Simulation summary

Si:As (Fd-3m, [As] = 7.7×10²⁰ cm⁻³, 1.56% of Si sites), periodically doped with neutral impurities, r2SCAN cell parameters from before doping, excluding SOC
functional: TASK on r2SCAN geometries
remark: the same calculation in HSE06 missed its lab check
calculated band gap change of the undoped host at the same electron concentration in a jellium background: -0.018 eV
optical effective mass of the undoped host with the same number of electrons added in a jellium background: 0.348 m0
unscreened free-carrier plasma energy of the undoped crystal with as many electrons and a uniform neutralising background: 1.75 eV

Al-doped InGaZnO4 (R3m, 4% of Zn sites, 4.9×10²⁰ cm⁻³), periodically doped crystal, Ga and Zn segregated by layer, neutral dopants, cell held at the pristine r2SCAN size and shape, no spin-orbit interaction
functional: r²SCAN
remark: the same calculation in HSE06 missed its lab check
calculated band gap change of the undoped host at the same electron concentration in a jellium background: -0.001 eV
absorption-edge upshift ΔE (undoped host + jellium, same electron concentration n): 0.795 eV
optical effective mass of the undoped host with the same number of electrons added in a jellium background: 0.354 m0
unscreened free-carrier plasma energy of the undoped crystal with as many electrons and a uniform neutralising background: 1.38 eV

P6₃mc phase of ZnO with 2.08% of its oxygen atoms replaced by fluorine (8.8×10²⁰ cm⁻³), periodically doped with neutral impurities, r2SCAN cell parameters from before doping, excluding SOC
functional: LAK on r2SCAN geometries
remark: the same calculation in HSE06 missed its lab check
calculated band gap change of the undoped host at the same electron concentration in a jellium background: -0.006 eV
absorption-edge upshift ΔE (undoped host + jellium, same electron concentration n): 1.136 eV
optical effective mass of the undoped host with the same number of electrons added in a jellium background: 0.438 m0
unscreened free-carrier plasma energy of the undoped crystal with as many electrons and a uniform neutralising background: 1.67 eV

Si3Ge (P-4m2) with Al on 4.17% of the Si sites (1.5×10²¹ cm⁻³), ordered alloy, periodic array of neutral dopants, site beside 2 Si and 2 Ge, at the undoped r2SCAN lattice, site symmetry mm2, no spin-orbit coupling
functional: r²SCAN
remark: the same calculation in HSE06 missed its lab check; another form is close in energy, and other methods may prefer it
calculated hole-induced band gap change in the pristine host (jellium model, equal carrier density): 0.032 eV
optical mass of the pristine host at the same hole density with compensating jellium: 0.376 m0
unscreened free-carrier plasma energy of the dopant-free host under p-type jellium doping to the same carrier concentration: 2.35 eV